Simulation summary

Crystal  Space group  System  Theory  Remark  Resistivity of a 5 nm wide square wire at 295 K [micro-ohm cm]  Resistivity of a 10 nm wide square wire at 295 K [micro-ohm cm]  Resistivity of a 20 nm wide square wire at 295 K [micro-ohm cm]
SrAu5  P6/mmm  (0001) top surface, current in that plane and perpendicular to [11-20], single crystal with fully diffuse surfaces  r2SCAN + a Boltzmann size-effect model  not checked against measurements; its bulk resistivity comes from a calculation that missed its lab check  59.0  41.0  31.6